With r2SCAN-D4//PBE0-D3(BJ), we obtain for the gas-phase reaction SnF4 + NH3 → SnF3(NH2) + HF (remark: not checked against measurements; the saddle lies below the separated products; the reactants first form a complex; the barrier from the reactants' complex may be much higher) an activation enthalpy at 298 K (one step, from separated reactants) of -15.3 kJ/mol.
With RPBE ΔSCF on r2SCAN+rVV10 geometries, we obtain for an N atom (in H3N2; bonded to H and N, and to 2 Mo of the surface) of the adsorbed product of the step N2H4 → NHNH2* + H* (N2H4 dissociates at a bond to H) on Mo(110) with half a monolayer of O adsorbed at three-fold hollows in a (2×1) pattern (θ = 0.89 nm⁻²) (remark: the product may have lower forms) a core-level N 1s binding energy (from the Fermi level, calibrated to one measured line) of 399.24 eV.
With DFT-r2SCAN, we obtain for an In atom (neighbours O at 2.12, 2.13, 2.16, 2.18 and 2.23 Å; nearest metal Zn at 2.90 Å; 4.95 Å from the defect) at an O vacancy (charge +1; the missing O was bonded to 1 In, 1 Ga and 1 Zn; nearest metals Ga at 1.9 Å, In at 2.1 Å, Zn at 2.2 Å, Ga at 3.6 Å and Ga at 3.7 Å) in InGaZnO<sub>4</sub> quenched into the amorphous state at 3 K ps⁻¹ (remark: a learned potential made the glass; this form is never the stable one in HSE06) a net s spin on the atom (in its PAW sphere) of 0.004 electrons, a net p spin on the atom (in its PAW sphere) of 0.002 electrons and a net d spin on the atom (in its PAW sphere) of 0.000 electrons.
Calculations on (cyclopentadienyl)tris(dimethylamido)hafnium adsorbed on methylated amorphous SiO2 (a model of SiOCH), with 2.8 Si-CH3 and 1.4 OH per nm² (1.45 nm² cell) with transition-state theory on optB88-vdW//r2SCAN+rVV10 (remark: not checked against measurements; one patch of a glass that a learned potential made; the slab may have a lower form) yield a Arrhenius activation energy of molecular desorption (250 °C) of 1.11 eV, a log10 of the rate constant of molecular desorption in s⁻¹ (150 °C) of 6.4, a log10 of the rate constant of molecular desorption in s⁻¹ (250 °C) of 8.9, a log10 of the rate constant of molecular desorption in s⁻¹ (350 °C) of 10.6 and a log10 of the rate constant of molecular desorption in s⁻¹ (450 °C) of 11.9.
Calculations on gaseous GaH(NH3) (name: amminehydridogallium) with B2GP-PLYP-D3(BJ)//ωB97X-D3(BJ) (remark: not checked against measurements; the ion is at best metastable) yield an anion vertical detachment energy (the anion is in loosely held pieces) of 0.22 eV.
Calculations on calcium disilicide (R-3m, No. 166) (Si-rich by 0.2 at.%) with RPBE + transition-state theory with r2SCAN vibrations (remark: the same calculation in r2SCAN missed its lab check on diffusion in compounds; a lower path may exist) yield a Arrhenius activation energy at 300 °C of the net-transport (not tracer) diffusivity of whole formula units (in the basal plane) of 1.34 eV, a log10 of the net-transport (not tracer) diffusivity of whole formula units in cm²/s at 100 °C (in the basal plane) of -19.4, a log10 of the net-transport (not tracer) diffusivity of whole formula units in cm²/s at 300 °C (in the basal plane) of -13.1 and a log10 of the net-transport (not tracer) diffusivity of whole formula units in cm²/s at 400 °C (in the basal plane) of -11.4.
With r2SCAN+rVV10//rev-vdW-DF2, we obtain for the reaction Ta(NH3)Br* → TaBr* + NH3* on N-terminated ε-TaN(10-11) (remark: the same calculation in rev-vdW-DF2 missed its lab check; the barrier may be too low, as DFT didn't follow the whole path; the saddle is mainly another motion than the bond's breaking) an activation barrier from the adsorbed reactant of 0.35 eV.
With rev-vdW-DF2, we obtain for an adatom of H on the Se face on free-standing monolayer WSSe (Janus 2H) (remark: the same atoms are lower as another defect; not checked against measurements) a binding energy of the free neutral atom to the sheet (positive if bound) of 0.45 eV.
With PBEsol on rescaled r2SCAN geometries, we obtain for an isolated [10-10] nanowire with a diameter of 1.15 nm, made of elemental ruthenium (P6<sub>3</sub>/mmc, No. 194) (36 atoms in one repeat length) (remark: functionals differ widely on its moments) a density of states at the Fermi level of 1.37 states/(eV atom).
With DFT-r2SCAN, we obtain for cleavage fracture on a (111) plane decorated with Al_Rh substitutional defects in elemental rhodium (Fm-3m, No. 225) (Al coverage 4.0 atoms nm⁻² or 1 per 4 primitive 1×1 cells, no net cell charge, cleavage through a 2.19 Å interlayer gap) a rigid separation energy (at a rigid opening of 0.25 Å) of 0.435 J/m², a rigid separation energy (at a rigid opening of 0.45 Å) of 1.083 J/m², a rigid separation energy (at a rigid opening of 0.65 Å) of 1.757 J/m², a rigid separation energy (at a rigid opening of 0.9 Å) of 2.497 J/m², a rigid separation energy (at a rigid opening of 1.4 Å) of 3.514 J/m² and a rigid separation energy (at a rigid opening of 2.2 Å) of 4.235 J/m².
With CCSD(T)//ωB97X-D3(BJ), we obtain for the gas-phase dissociative ionization e⁻ + GeF → Ge + F⁺ + 2 e⁻ (remark: not checked against measurements; an atom's spin-orbit lowering may be too small) a thermochemical threshold energy at 0 K of 22.56 eV.
With scalar-relativistic r2SCAN, we obtain for the Mg + Sc system (two neutral atoms in free space) (pair energy minus the sum of the isolated-atom energies, lowest state found) (remark: not checked against measurements) an interaction energy (2.8 Å apart) of -0.254 eV.
With ωB97X-D3(BJ), we obtain for gaseous SnMe2(tBu) (name: (tert-butyl)dimethyltin) a shortest Sn-C distance (center to ligand) of 2.157 Å, a longest Sn-C distance (center to ligand) of 2.191 Å and a C-Sn-C angle of 107 degrees.
With DFT (LDA), we obtain for HfO<sub>2</sub> (Pca2₁) doped with Ti at 12.5% of the cation sublattice ((111) film, in-plane biaxial strain 0%, a single quasi-random Hf<sub>28</sub>Ti<sub>4</sub>O<sub>64</sub> configuration) (remark: not checked against measurements) a lattice constant a of 5.159 Å, a lattice constant b of 4.933 Å and a lattice constant c of 4.966 Å.
Calculations on the abstraction NbBr<sub>5</sub>(g) + H(g) → NbBr<sub>4</sub>(g) + HBr(g) with PW6B95-D3(BJ)//ωB97X-D3(BJ) (remark: the same calculation in ωB97M-V missed its lab check on activation energies) yield an activation enthalpy at 298 K (from separated reactants, doublet path) of -3.5 kJ/mol.
With LAK with a full core hole on r2SCAN geometries, we obtain for an O atom (neighbours Ga at 1.84 Å (which has 4 O), Ga at 1.88 Å (4 O), Zn at 1.98 Å (4 O); 3.63 Å from the defect) at an O vacancy (charge 0; the missing O was bonded to 2 Ga and 1 Zn; nearest metals Ga at 1.3 Å, Ga at 1.3 Å, Zn at 3.0 Å, Zn at 3.0 Å and Zn at 3.5 Å) in a-InGaZnO (In:Ga:Zn = 1:3:6) (remark: such values missed their lab check; a learned potential made the glass; includes a lasting rearrangement of the glass) a shift of the onset of the O K-edge absorption (relative to the same atom without the defect) of -0.53 eV and a shift of the centroid of the O K-edge absorption (relative to the same atom without the defect) of -0.01 eV.
With r2SCAN+rVV10, we obtain for a single Cu adatom on Ir(111) under 1.5% of biaxial tension (remark: not checked against measurements; the program warned about an electronic state) a hopping diffusion barrier in the easiest direction of 0.167 eV.
With B3LYP-D4/C-PCM, we obtain for the fourth transition state in the aqueous cleavage of the Si-O bond of SiF3-OGe(OH)3 (a cluster model of SiGe's oxide) by water (helped by H3PO4) (3 further explicit waters, etchant at 1 mol/L, associative path; at this point: H transfer) a Si-O distance (bond to the leaving group) of 1.659 Å and a magnitude of the imaginary frequency of 609 cm-1.
Calculations on the Σ35 (513)[11-2] symmetric tilt grain boundary in diamond-cubic Si with DFT-PBEsol (remark: not checked against measurements) yield a grain boundary energy of 0.384 J/m².
With B2GP-PLYP-D3(BJ)//ωB97X-D3(BJ), we obtain for gaseous BCl2(OEt) (name: dichloro(ethoxy)borane) (remark: not checked against measurements; the ion is at best metastable) an anion vertical detachment energy of 1.53 eV.
With r2SCAN+rVV10, we obtain for the reaction MoCl4* → MoCl3* + Cl* (further dissociation; following MoCl5 → MoCl4* + Cl*; the grafted Mo is bonded to seven Co of the surface) on clean Co(0001) (0.84 nm² surface cell) (remark: not checked against measurements) an activation barrier of 0.26 eV, a reverse barrier of 0.03 eV and an overall barrier (largest rise from any state to a later one) of 0.26 eV.
Calculations on an O atom (bonded to 3 In; to 3 In and 1 Ga without the defect; 2.81 Å from the defect) at an O vacancy (charge +2; the missing O was bonded to 2 In and 2 Ga; nearest metals Ga at 2.2 Å, In at 2.3 Å, In at 2.5 Å, Ga at 2.8 Å and Zn at 3.3 Å) in amorphous In-Ga-Zn oxide (In:Ga:Zn = 4:1:1) with DFT-r2SCAN (remark: not checked against measurements; a learned potential made the glass; includes a lasting rearrangement of the glass; without the cell's charged background, about 0.2 eV higher per unit of positive charge; with the core hole its sign may differ) yield an initial-state O 1s binding-energy shift (relative to its element's mean in the defect-free film) of -0.14 eV and an initial-state O 1s binding-energy shift (relative to the same atom without the defect) of -0.47 eV.
With DFT-HSE06, we obtain for an adatom of Au on free-standing puckered monolayer GeSe a most stable charge with Fermi level in mid gap of 0.00 e, a highest stable charge of 1 e and a lowest stable charge of -1 e.
With B2GP-PLYP-D3(BJ)//ωB97X-D3(BJ), we obtain for dissociative ionization of gas-phase MgHCl by electron impact to give MgCl⁺ + H + 2e⁻ (remark: not checked against measurements) a thermochemical threshold energy at 0 K of 10.58 eV.